[HSE06-D3(BJ)//r2SCAN+rVV10] Ge(110) surface with each topmost Ge atom bonded to one H atom, etch step (*Ge)(*GeH)2GeH + HBr(g) → (*GeH)2GeHBr + *GeH (HBr breaking the Ge-Ge back bond), periodic slab with a lateral area of 1.36 nm² (remark: its k-points omit Γ, so the gap may be too wide): computed gap of the thin slab with its surface states (before the step) = 2.47 eV, highest occupied level of the slab (before the step, relative to vacuum) = -5.15 eV, lowest unoccupied level of the slab (before the step, relative to vacuum) = -2.68 eV, computed gap of the thin slab with its surface states (at the transition state) = 1.69 eV, computed gap of the thin slab with its surface states (with the products adsorbed) = 2.48 eV
[HSE06-D3(BJ)//r2SCAN+rVV10] α-cristobalite SiO2(101) with 4.9 single silanols per nm², reaction Zr-O-H* + ZrCl4 → Zr-O-ZrCl3* + HCl (next cycle's ligand exchange; following O-H* + ZrCl4 → O-ZrCl3* + HCl and then O-ZrCl3* + H2O → O-ZrCl2(OH)* + HCl and then O-ZrCl2(OH)* + H2O → O-ZrCl(OH)2* + HCl and then O-ZrCl(OH)2* + H2O → O-Zr(OH)3* + HCl; the grafted Zr is bonded to one O and one OH of the surface), 1.63 nm² cell: computed gap of the thin slab with its surface states (before the step) = 7.47 eV, highest occupied level of the slab (before the step, relative to vacuum) = -8.60 eV, lowest unoccupied level of the slab (before the step, relative to vacuum) = -1.13 eV, computed gap of the thin slab with its surface states (at the transition state) = 5.64 eV, computed gap of the thin slab with its surface states (after the step, with any gaseous product gone) = 5.87 eV, highest occupied level of the slab (after the step, with any gaseous product gone, relative to vacuum) = -8.59 eV
[HSE06-D3(BJ)//r2SCAN+rVV10] OH/NH-terminated β-Si3N4(0001) (6.0 OH/nm², 6.0 NH/nm²), etch step (*N)2Si(OH)2 + H2O(g) + H2O(g) → (*N)Si(OH)3 + *NH + H2O(g) (H2O breaking the Si-N back bond, with a second H2O as the proton's relay; once the site has reacted with 1 H2O; the site also has a dative bond to *NH2), periodic slab with a lateral area of 1.50 nm² (remark: includes the relief of any strain from the step before; one edge is a state of the slab's back; the surface is metastable, as it has a lower form): computed gap of the thin slab with its surface states (after the step, with any gaseous product gone) = 5.00 eV, highest occupied level of the slab (after the step, with any gaseous product gone, relative to vacuum) = -7.03 eV, lowest unoccupied level of the slab (after the step, with any gaseous product gone, relative to vacuum) = -2.04 eV
[HSE06-D3(BJ)//r2SCAN+rVV10] dimerized Si(100)-(2×1) with one terminal Si-Br bond per dimer atom, etch step (*Si)2(*SiBr)SiBr + Cl2(g) → (*Si)2SiBrCl + *SiBrCl (Cl2 breaking the Si-Si dimer bond), periodic slab with a lateral area of 1.18 nm² (remark: its k-points omit Γ, so the gap may be too wide): computed gap of the thin slab with its surface states (before the step) = 1.93 eV, highest occupied level of the slab (before the step, relative to vacuum) = -6.26 eV, lowest unoccupied level of the slab (before the step, relative to vacuum) = -4.33 eV, computed gap of the thin slab with its surface states (with the products adsorbed) = 1.91 eV